First-principles data

r2SCAN ΔSCF on r2SCAN+rVV10 geometries run on bare Mo(110) surface, surface Mo atom (bonded to 10 Mo, and to F of the adsorbate; 0.1 Å above the adsorbate-free surface's top heavy atom; one of 4 alike) beside intact adsorbed TaF5, adsorbed at a surface density of 0.89 × 10¹⁴ per cm² (remark: its lab check passed, but had no case like this; partly dissociated, with a bond stretched by over 18%) finished: EB(Mo 3d5/2) (EF = 0, calibrated to one experimental line) = 227.84 eV, molybdenum 3d5/2 core-electron binding energy shift (ΔCEBE) from the same level in the substrate = -0.06 eV, Mo 3d5/2 core-level shift excluding final-state screening, relative to the same line of the substrate = 0.09 eV, relaxation contribution to the Mo 3d5/2 chemical shift with respect to the substrate peak = -0.15 eV
r2SCAN run on non-crystalline Ga-Zn oxide of metal composition Ga:Zn = 1:5, Zn atom (bonded to 5 O at 1.94 to 2.32 Å), non-defective cell, melt-quench realization 3 (remark: such values missed their lab check; a learned potential made the glass) finished: ⁶⁷Zn NMR quadrupolar coupling parameter C_Q = -20.2 MHz, asymmetry ηQ of the quadrupole coupling tensor = 0.00
ωB97M-V/SMD//B3LYP-D4 with no outer waters run on [La(C10H12N2O8)(H2O)3]⁻ dissolved in water, roughly capped square antiprismatic, singlet, ligand bound by 2 amine N and 4 carboxyl O; ligand, in any protonation state: ethylenediaminetetraacetate finished: E(HOMO) = -9.442 eV, LUMO energy level (E_LUMO, potentially a diffuse state) = 0.564 eV, Gibbs energy of solvation in a continuum solvent = -379.3 kJ mol⁻¹, electric dipole moment with respect to the center of mass = 5.28 D
r2SCAN ΔSCF on r2SCAN+rVV10 geometries run on bare (10-10) β-Si3N4, Si atom (in Cl2Si; bonded to 2 Cl, and to 2 N of the surface) of reacted SiCl4 (split into Cl2Si (on N) and 2 × Cl (on Si)), adsorbed at a surface density of 0.76 × 10¹⁴ per cm² (remark: not checked against measurements; other products may be lower) finished: Si 2p3/2 core-level shift with respect to Si bound to 4 Cl atoms in gaseous SiCl4 = -1.68 eV, initial-state component of the Si 2p3/2 binding energy shift with respect to Si coordinated by 4 Cl atoms in gaseous SiCl4 = -0.43 eV, final-state contribution to the Si 2p3/2 core-level shift relative to Si bonded to 4 Cl in gas-phase SiCl4 = -1.25 eV
HSE06 run on alpha-quartz SiO2 [P3221], P on Si's site next to Zr on Si's site, charge 0, spin 1/2, about C1 symmetry, nucleus: Si with 4 O at 1.60 to 1.63 Å, 3.0 Å from the atom with the most spin (remark: this charge is never the stable one; the isotropic part lacks core polarization) finished: isotropic hyperfine constant a(²⁹Si) = -7.39 MHz, axial spin-dipolar term b of the ²⁹Si A-tensor (A∥ = a_iso + 2b) = -0.64 MHz
r2SCAN run on Mg segregant at the N-terminated Ir(111)/TiN(111) coincidence interface, minimum-energy interstitial site, 1 solute atom/1.02 nm², supercell matching 16:13 surface cells, rotation θ = 13.9°, ε(TiN) = 0.8%, 0.8% (remark: not checked against measurements; an idealized interface, with no sites tried inside the TiN) finished: impurity segregation energy with respect to the substitutional position in bulk Ir (negative = attractive) = -1.44 eV
HSE06 ΔSCF on r2SCAN+rVV10 geometries run on (3NH2 + NH3)/GaN(0001) with one adsorbate on each top-layer Ga, O atom (in C2H3O2, which has no bond to the surface; bonded to C; accepting 2 H bonds from N; one of 2 alike) of reacted acetic acid (split into C2H3O2 (with no bond to the surface) and H (on N)), adsorbed at a surface density of 0.95 × 10¹⁴ per cm² (remark: not checked against measurements; the slab has an unscreened polarization field; other products may be lower) finished: O 1s XPS chemical shift referenced to the O atom bonded to C in the free AcOH molecule = -3.51 eV
r2SCAN run on non-crystalline In-Zn oxide of metal composition In:Zn = 2:1, O atom (bonded to 2 In and 1 Zn; 2.95 Å from the defect) at interstitial H (charge -1; as H on metal; nearest metals In at 1.8 Å, In at 1.9 Å, Zn at 2.6 Å, In at 3.2 Å and Zn at 3.5 Å) (remark: not checked against measurements; a learned potential made the glass; usually not the lowest form at this charge; without the cell's charged background, about 0.2 eV higher per unit of positive charge; with the core hole its sign may differ) finished: O 1s BE shift (initial state only) vs. mean O BE of the defect-free film = -0.20 eV, initial-state chemical shift of the O 1s XPS binding energy from the same atom's defect-free value = -0.08 eV
ωB97M-V/SMD//B3LYP-D4 run on intermediate in the aqueous oxidation of the Ge-Si bond of GeH(SiH3)2-SiH3 (a cluster model of SiGe) by H2O2 with HF, 3 further explicit waters, etchant at 1 mol/L, its parts already together, multistep oxidation; at this point: with the bond whole finished: Wiberg bond order (WBO) of the germanium–silicon bond to the leaving group = 0.95, q_IAO(central Ge) = -0.13 e, leaving-silicon IAO charge = 0.54 e
HISS run on m-zirconia, Cd_Zr defect, overall spin moment 2 μB when the defect charge is +2, 1 μB when it is +1 (remark: the same atoms are lower as another defect; such values missed their lab check) finished: emission bandwidth at 0 K for electron capture by a center of charge +2 = 0.56 eV
HSE06 run on alpha-Al2O3 [R-3c], C on O's site next to Y on Al's site, charge +3, spin 1/2, about C1 symmetry, nucleus: O with 4 Al at 1.84 to 1.96 Å, 2.52 Å from the atom with the most spin finished: ¹⁷O A-tensor eigenvalue of smallest magnitude = -8.82 MHz, ¹⁷O HFC principal value Aii (second largest in magnitude) = -9.01 MHz, oxygen-17 hyperfine interaction tensor eigenvalue farthest from zero = -27.3 MHz, core-polarization contribution to the ¹⁷O isotropic hyperfine coupling constant = 4.58 MHz
RPBE on r2SCAN geometries run on RuSi (ruthenium monosilicide) [Pm-3m], vacancy-mediated migration of K, substitutional on the Ru site, paired with V_Ru (remark: not checked against measurements; an upper bound; activation energies built on it missed their lab check) finished: migration energy for three-dimensional diffusion = 3.01 eV, highest saddle-point energy for solute jumps, relative to the most stable solute–vacancy pair = 0.16 eV